First-principles data

[ωB97M-V//ωB97X-D3(BJ)] the gas-phase dissociative ionization e⁻ + WH2F2 → WHF2 + H⁺ + 2 e⁻ (remark: not checked against measurements; a ground state's spin is unsure): thermochemical threshold energy at 0 K = 16.46 eV
[r2SCAN-D4//ωB97X-D3(BJ)] gaseous PI3, name: phosphorus triiodide (remark: this method's mean absolute error is over its lab check's limit): vertical ionization energy = 8.70 eV
[DFT-r2SCAN] Ru (P63/mmc, No. 194), freestanding 1.22 nm thick membrane with (11-20) surface orientation, made, 9-layer slab at 300 K, current in the [0001] direction, from site projections within atomic spheres (remark: magnetic here, unlike the bulk, perhaps spuriously; functionals differ widely on its moments): share of the ballistic conductance (layer 1 from the top) = 13.5 %, share of the ballistic conductance (layer 2 from the top) = 11.2 %, share of the ballistic conductance (layer 3 from the top) = 10.0 %, share of the ballistic conductance (layer 4 from the top) = 10.0 %, share of the ballistic conductance (layer 5 from the top) = 10.4 %
[RPBE//r2SCAN+rVV10] bare Al(111), etch step HBr(g) → Br (on 1 Al) + H (on 3 Al) (HBr breaking its H-Br bond), 1.10 nm² cell (remark: not checked against measurements): activation barrier (from the adsorbed state) = 0.23 eV, transition-state energy (relative to the separated reactants) = 0.22 eV, reverse barrier = 0.97 eV
[LAK on r2SCAN geometries] In-Ga-Zn oxide (amorphous, 1:2:1 metal atomic ratio), O atom (neighbours Ga at 1.80 Å (which has 3 O), In at 2.15 Å (5 O), In at 2.25 Å (6 O); 2.72 Å from the defect) at an O vacancy holding one H (charge 0; as H on metal; the missing O was bonded to 1 In, 1 Ga and 1 Zn; nearest metals In at 2.0 Å, Zn at 2.1 Å, Ga at 2.5 Å, Ga at 3.2 Å and Zn at 3.5 Å) (remark: not checked against measurements; a learned potential made the glass; this form is never the stable one in HSE06): isotropic ¹⁷O hyperfine coupling = -50.0 MHz, principal ¹⁷O hyperfine value (smallest in size) = -34.4 MHz, principal ¹⁷O hyperfine value (middle in size) = -35.0 MHz, principal ¹⁷O hyperfine value (largest in size) = -80.7 MHz
[r2SCAN+rVV10] otherwise clean mixed-dimer InP(001)-(2×4) surface, reaction CH3* + H* → CH4(g) (recombinative desorption) at the two atoms of one dimer (In-CH3 and P-H), surface cell area 2.77 nm²: C-H distance at the transition state (a bond that the reaction forms) = 1.57 Å, In-C distance at the transition state (a bond that the reaction breaks) = 2.39 Å, P-H distance at the transition state (a bond that the reaction breaks) = 1.67 Å, lower bound on the transition state's imaginary frequency = 1217 cm-1
[r2SCAN+rVV10] dehydrated amorphous SiO2 with 1.4 free OH groups per nm² and strained, exposed Si atoms, reaction HfCl4 → HfCl3* + Cl* (opening one of the surface's Si-O bonds), 1.45 nm² surface unit cell (remark: not checked against measurements; one patch of a glass that a learned potential made; the slab has a lower form): reaction energy (from the separated reactants to the adsorbed products) = -2.96 eV
[optB88-vdW//rev-vdW-DF2] the reaction Ti(CH3CH(CH3)O)2N* → Ti(CH3CH(CH3)O)2* + N* on N/Ti-terminated TiN(100) (remark: the same calculation in rev-vdW-DF2 missed its lab check): activation barrier from the adsorbed reactant = 2.80 eV
[r2SCAN-D4/SMD//B3LYP-D4] the aqueous cleavage of the Si-O bond of Si(OH)2F-OSi(OH)3 (a cluster model of SiO2) by OH⁻, no further explicit waters, etchant at 1 mol/L, associative path (remark: this method missed its lab check; the change with temperature is unreliable; with so few waters the separated reactants lie too high, so the etchant seems too reactive): log10 of the Eyring rate per bond in s⁻¹ (80 °C, 1 mol/L of etchant) = 7.5
[r2SCAN-D4//ωB97X-D3(BJ)] gas-phase ion-pair formation e⁻ + SiEt(NMe2) → Si(NMe2)⁺ + C2H5⁻ + e⁻ (remark: not checked against measurements): thermochemical threshold energy at 0 K = 9.60 eV
[r2SCAN on r2SCAN+rVV10 geometries] Mo(110), with half a layer of O in threefold hollows (2×1), intact adsorbed imidazole, coverage 0.89 per nm² (remark: at best metastable, as a reacted form is lower): work function with the adsorbate = 3.45 eV
[rev-vdW-DF2//r2SCAN+rVV10] AlMe3 adsorbed on hydroxylated β-Ga2O3(010), with 5.8 terminal OH and 5.8 bridging OH per nm², coverage 0.73 per nm², intact (remark: not checked against measurements; counts from the monomer, though the vapour can be largely dimers; at best metastable, as a reacted form is lower in r2SCAN+rVV10): adsorption energy (negative if bound) = -1.31 eV